Compound & Space group & Case & Method & Remark & Result \\
\hline
HfO2 (polar orthorhombic Pca2₁) doped with La on 12.5% of the cation sublattice and charge-balanced by vacancies on 3.12% of O sites & - & stress-free, one quasi-random Hf28La4O62 cell & DFT (PBEsol) & not checked against measurements & polycrystalline bulk modulus in the Hill approximation 191 GPa; isotropic aggregate shear modulus, (GV + GR)/2 81 GPa \\
Y3Tl5 & Cmcm, #63 & r2SCAN structure, axes b < a < c & r2SCAN + spin-orbit coupling + Boltzmann transport with a constant relaxation time & the same calculation in r2SCAN missed its lab check on Hall coefficients for a constant mean free path; a component's sign depends on the scattering that is assumed & ordinary RH at 295 K (H ∥ a, low-field limit, negative if electron-like) -0.155 ×10⁻¹⁰ m³/C; 295 K ordinary Hall coeff. (low field, B along b, − for electrons, + for holes) -5.94 ×10⁻¹⁰ m³/C; 295 K low-field ordinary Hall coefficient (B along c, electrons negative, holes positive) -3.75 ×10⁻¹⁰ m³/C; ordinary Hall coefficient R0 in the weak-field limit at 295 K, averaged over directions (negative for electron-like carriers) -3.28 ×10⁻¹⁰ m³/C \\
C at the coincidence interface of Cu(111) with C-terminated 3C-SiC(-1-1-1) & - & substituting for Cu 0.4 Å from the interface plane, one solute atom per 0.72 nm², matched at 13:9 surface cells, rotated by 13.9°, SiC strained by -1.4% and -1.4% & r2SCAN meta-GGA & not checked against measurements; an idealized interface, with no sites tried inside the SiC; the solute relaxes over 1 Å off that site & energy change on moving the solute from an interstitial site in bulk Cu to the segregation site -0.09 eV \\
amorphous In-Ga-Zn oxide (In:Ga:Zn = 5:1:3) & - & O atom (bonded to 2 In and 1 Zn at 1.97 to 2.13 Å), defect-free, quenched sample 3 & HSE06 on r2SCAN geometries & such values missed their lab check; a learned potential made the glass & ¹⁷O QCC (C_Q) 3.19 MHz \\
orthorhombic WP & - & r2SCAN structure, axes b < a < c & r2SCAN + spin-orbit coupling + Boltzmann transport with a constant relaxation time & the same calculation in r2SCAN missed its lab check on Hall coefficients for a constant mean free path; so anisotropic that a polycrystal's value can lie far from the mean & ordinary RH at 295 K (H ∥ a, low-field limit, negative if electron-like) -1.45 ×10⁻¹⁰ m³/C; 295 K ordinary Hall coeff. (low field, B along b, − for electrons, + for holes) -5.19 ×10⁻¹⁰ m³/C; 295 K low-field ordinary Hall coefficient (B along c, electrons negative, holes positive) 2.87 ×10⁻¹⁰ m³/C; ordinary Hall coefficient R0 in the weak-field limit at 295 K, averaged over directions (negative for electron-like carriers) -1.25 ×10⁻¹⁰ m³/C \\
alpha-Al2O3 & - & point defect Cu(Al), neutral, 2 unpaired electrons, 1e20 defects/cm³, 300 K, relaxation-time approximation & PBEsol (partly with r2SCAN force constants) + T-matrix and Boltzmann transport & the same calculation in r2SCAN missed its lab check; leaves out scattering by the defect's spin or reorientation & vibrational frequency below which modes carry 50% of the phonon heat flux 4.4 THz; phonon mean free path ℓ at which the normalised accumulated κ is 50% 51 nm \\
t-ZrO2 (space group P42/nmc) with uncompensated vacancies on 1.56% of the O sublattice & - & clamped to the polar phase's (001) plane at -2% biaxial strain, in its own lowest orientation, Zr32O63 cell & r2SCAN+rVV10 & - & effective coordination number around Zr 6.8; mean bond length of zirconium atoms 2.149 Å; effective coordination number around O 3.4; mean bond length of oxygen atoms 2.149 Å \\
(111)-oriented Si slab terminated with one H per top atom and then given 7.8 F-for-H substitutions per nm² & - & recoil ejection of SiF from the surface, kick along the outward normal to the group SiF as a whole, which has 3 Si-Si bonds to the surface and whose Si lies 1.61 Å below the highest atom, 1.15 nm² cell at 0 K, one trajectory after a recoil of 7.607 eV & r2SCAN molecular dynamics & - & SiF kinetic energy perpendicular to the surface at 9.45 fs 6.70 eV; SiF kinetic energy perpendicular to the surface at 20.08 fs 4.58 eV; SiF kinetic energy perpendicular to the surface at 33.8 fs 2.56 eV; SiF kinetic energy perpendicular to the surface at 50.38 fs 1.90 eV; SiF kinetic energy perpendicular to the surface at 68.99 fs 1.46 eV; SiF kinetic energy perpendicular to the surface at 91.88 fs 1.11 eV \\
an isolated pair of neutral Mn and Fe atoms & - & lowest electronic state found, head-on collision, by centre-of-mass energy & scalar-relativistic ωB97M-V & not checked against measurements & minimum interatomic separation R_min in a collision at 1000 eV 0.512 Å; minimum interatomic separation R_min in a collision at 3000 eV 0.3549 Å \\
gas-phase dissociative ionization e⁻ + SiH3(StBu) → SiH3⁺ + StBu + 2 e⁻ & - & - & CCSD(T)//ωB97X-D3(BJ) & not checked against measurements & minimum energy thermochemically required for the reaction at 0 K 11.69 eV \\
substitutional B at the Si site 2.1 Å below the Ru/Si-terminated CsCl-type RuSi(110) surface & - & - & rev-vdW-DF2 & - & B height above the topmost atoms of the clean surface -1.80 Å; off-center displacement of B 0.49 Å; shortest d(B–Ru) 2.09 Å; net charge on boron (Bader partitioning) 0.13 e; largest host-lattice atomic displacement u_max 0.27 Å \\
two-atom system of uncharged Ge and Pb in free space & - & lowest electronic state found, spin-unrestricted & scalar-relativistic r2SCAN & - & ⟨S²⟩ at 0.8 Å 0.00; ⟨S²⟩ at 0.9 Å 0.00; ⟨S²⟩ at 1 Å 0.00; ⟨S²⟩ at 1.1 Å 0.00; ⟨S²⟩ at 1.2 Å 0.00; ⟨S²⟩ at 1.3 Å 0.00 \\
gaseous WF2(OH) & - & name: difluoro(hydroxo)tungsten & B2GP-PLYP-D3(BJ)//ωB97X-D3(BJ) & not checked against measurements & VDE (anion) 1.22 eV \\
Ta on W's site in free-standing monolayer 2H-WSe2 & - & - & rev-vdW-DF2 & - & preferred charge state when the Fermi level lies at the middle of the band gap -1 e \\
a 5-layer stack of MoS2 in AbA CaC AcA BaB AbA stacking & - & sites lettered from the bottom, anions in capitals & rev-vdW-DF2 & not checked against measurements & fixed lattice constant (a = a_monolayer) 3.163 Å; layer-layer binding energy per vdW interface 22.71 meV/Å²; electrostatic potential jump from the vacuum below to the vacuum above 126.1 mV; out-of-plane 2D polarisation (positive upwards) 1.117 pC/m \\
gas-phase dissociative ionization e⁻ + Ti(OEt)4 → Ti(OEt)3 + OEt⁺ (rearranged) + 2 e⁻ & - & - & ωB97M-V//ωB97X-D3(BJ) & not checked against measurements & minimum energy thermochemically required for the reaction at 0 K 10.13 eV \\
ZrO2 & P4_2/nmc, #137 & point defect Nb(Zr) & r2SCAN meta-GGA & the spin is unsure & number of unpaired spins in charge state +1 0.0; number of unpaired spins in charge state 0 1; number of unpaired spins in charge state -1 2; μ_Nb in the PAW sphere at defect charge state q = 0 0.77 μB; μ_Nb in the PAW sphere at defect charge state q = -1 1.50 μB \\
single Rh adatom at an A-type step on Rh(111) with 50% Al in the edge row, at every other site & - & - & transition-state theory on PBEsol & the same calculation in r2SCAN+rVV10 missed its lab check on barriers; the added element's arrangement is assumed; only a scale, as the barrier is under 3 kT & terrace diffusion hop rate per path at 400 °C 1.5e+11 s⁻¹ \\
am-Ga2O3 & - & Ga atom (bonded to 4 O; 2.68 Å from the defect) at an O vacancy holding two H (charge 0; as two H on metals; the missing O was bonded to 3 Ga; nearest metals Ga at 1.6 Å, Ga at 1.8 Å, Ga at 2.7 Å, Ga at 2.8 Å and Ga at 3.4 Å) & r2SCAN meta-GGA & not checked against measurements; a learned potential made the glass; with the core hole its sign may differ & Ga 1s binding energy shift in the initial-state approximation, relative to the Ga mean in the pristine film 0.51 eV; initial-state Ga 1s core-level binding energy shift relative to the same atom in the defect-free structure 0.17 eV \\
process Mo(NH)Br3(a) → Mo(HBr)NBr2(a) on a β-Mo2N(001) slab terminated by Mo/N & - & - & harmonic transition-state theory on optB88-vdW//rev-vdW-DF2 & the same calculation in rev-vdW-DF2 missed its lab check on barriers; a bond is so stretched that an adsorbate may be little more than its pieces; the program warned about an electronic state & base-10 logarithm of the reverse reaction rate constant in s⁻¹ at 300 °C 8.4 \\
Ga dangling bond (backed by two As and one O) with added Cl near the interface of Al2O3 on Ga-terminated GaAs(001) & - & 0.5 Å into the GaAs from interface 2, the lower cation-terminated (001) face of GaAs against Al2O3 & r2SCAN meta-GGA & one site in one model; the site was built around H, so may be tight; a lower structure may be missing; not checked against measurements & energy required to remove the Cl atom to a free neutral atom at fixed defect charge 0 3.82 eV; energy released on binding a free Cl atom when EF lies at the top of the GaAs valence band 3.28 eV; Eb vs. free Cl atom (EF = Ev + Eg/2 in GaAs, > 0 if bound) 3.71 eV; chlorine binding energy referenced to the isolated atom in the n-type limit (Fermi energy at the CBM of GaAs, positive if favorable) 3.78 eV \\
Cl-terminated Ge(001)-(2×1) & - & neutral Ga atom on Ge's site, 1.28 nm² cell & HSE06-D3(BJ)//r2SCAN+rVV10 & r2SCAN+rVV10 missed its lab check & segregation energy from layer 9 to the surface layer, negative if favorable -0.21 eV; energy of the atom in the second layer relative to the ninth layer 0.11 eV; third-layer segregation energy between the dimer rows, referenced to the ninth layer, negative if favourable -0.13 eV; E_seg(9→3), site below a dimer row, negative = favourable 0.21 eV; E_seg(9→4), inter-row site, negative = favourable -0.06 eV; E(layer 4, under a dimer row) − E(layer 9) 0.12 eV \\
amorphous In-Zn mixed oxide with a molar In-to-Zn ratio of 1:2 & - & O atom (bonded to 2 In and 2 Zn at 1.96 to 2.46 Å), defect-free, quenched sample 2 & HSE06 on r2SCAN geometries & such values missed their lab check; a learned potential made the glass & ¹⁷O QCC (C_Q) 3.58 MHz \\
(31-42) twin boundary in hcp Zr & - & - & DFT (PBEsol) & not checked against measurements; may depend on the cell's size; the boundary is a wide layer & work of separation 3.15 J/m2 \\